First-principles data

We ran r²SCAN on the C_i–Sc_Si pair in 4H-CSi (4H polytype, charge +1, on the Si site with 4 C at 1.88 to 1.89 Å and the C site with 4 Si at 1.89 Å) (remark: such values missed their lab check) and found that its initial-state C 1s binding-energy shift from the perfect crystal (one atom 4.2 Å from the defect's centre) is 0.64 eV.
When Pd_C in cubic diamond (C) (charge +2) is calculated with r²SCAN (remark: such values missed their lab check; one k-point can split like atoms by about 0.3 eV), the initial-state C 1s binding-energy shift from the perfect crystal (mean over 2 atoms 1.8 Å from the defect's centre) is 2.12 eV, the initial-state C 1s binding-energy shift from the perfect crystal (mean over 2 atoms 1.9 Å from the defect's centre) is 2.13 eV and the initial-state C 1s binding-energy shift from the perfect crystal (mean over 11 atoms 2.6 Å from the defect's centre) is 1.77 eV.